DFT results

trigonal ClCrSb (space group P3m1); rev-vdW-DF2 (remark: not the ground state); density of states within about 0.2 eV of the Fermi level 0.740 states/eV per atom; mean Fermi velocity 2.545 10⁵ m/s; spin polarisation near the Fermi level 63.56 %; largest spin moment on one atom 3.363 μB
NiAs-type CrTe (space group P63/mmc), +2% uniaxial strain along [11-20]; r²SCAN; density of states within about 0.2 eV of the Fermi level 0.356 states/eV per atom; mean Fermi velocity 4.160 10⁵ m/s; spin polarisation near the Fermi level 99.88 %; largest spin moment on one atom 3.848 μB; energy relative to the unstrained cell 1.241 meV/atom; uniaxial stress, positive in tension 0.910 GPa; vs measured: unstrained CrTe (NiAs type, P63/mmc): ordered moment 2.45 μB (for Cr)
orthorhombic AuCuIn (space group Cmcm), +2% biaxial strain in the (001) plane; PBE; density of states within about 0.2 eV of the Fermi level 0.281 states/eV per atom; energy relative to the unstrained cell 3.741 meV/atom; mean in-plane stress, positive in tension 1.795 GPa
rhombohedral Si3Ta4 (space group R3m); PBE; density of states within about 0.2 eV of the Fermi level 0.595 states/eV per atom